DFT results

r2SCAN+D3(BJ) gives the (11-20) surface of AlBAs2 (space group R3m) (7.3 Å film) an electron affinity of 4.35 eV.

DFT (LDA) predicts that the (001) surface of Rb2HgGeSe4 (space group I-42m) (6.9 Å film) has an electron affinity of 5.31 eV.

DFT (r2SCAN) predicts that a CSY2(11-20) slab (space group P6_3/mmc) (film 7.3 angstroms in thickness) has an electron affinity of 2.11 eV.

DFT (PBEsol) gives the (11-20) surface of CdIn4Sb4S (space group R3m) (9.1 Å film) an electron affinity of 3.85 eV.

DFT (r2SCAN) gives a Hf2O6Ti(001) slab (space group P4_2/mnm) (film 4.7 angstroms in thickness) an electron affinity of 1.79 eV.

N12-SX gives an IrPTe(001) slab (space group P2_1/c) (film 12.1 angstroms in thickness) an electron affinity of 4.28 eV.

r2SCAN+D3(BJ) gives a 2D sheet of Ga2In2SSe3 (space group Pm) (1 ML) (remark: doubtful) an electron affinity of 4.18 eV.

hybrid DFT (HSE06) gives a Na2O4RbSb(100) slab (space group I-42m) (film 8.9 angstroms in thickness) an electron affinity of 3.14 eV.

DFT (LDA) gives a 2D sheet of tin(II) chloride (space group C2/m) (2-layer stack) an electron affinity of 4.11 eV.

DFT (PBEsol) predicts that a Rb2Se5(010) slab (space group C2/m) (film 8.5 angstroms in thickness) has an electron affinity of 3.33 eV.

DFT (LDA) predicts that a CuPS(010) slab (space group Pnma) (film 5.3 angstroms in thickness) has an electron affinity of 3.96 eV.

DFT (PBEsol) predicts that an ordered In0.8Ga0.2N(100) slab (space group Imm2) (film 5.2 angstroms in thickness) has an electron affinity of 4.62 eV.